Simulation summary

AgAuPdSn (space group P3m1, #156), (112̄0) face, 6.2 Å film by TM -> work function 4.40 eV
AgTeSe₄ (space group P2/c, #13), (110) face, 7.9 Å film by OFR2 -> work function 4.93 eV
Co₃Ni (space group Pm3̄m, #221), (111) face, 4.0 Å film by DFT (r2SCAN) -> work function 5.00 eV
MnRhTe, (110)-oriented slab, about 11 Å thick (on the ordered crystal's own axes) by DFT (PBEsol) -> work function 4.44 eV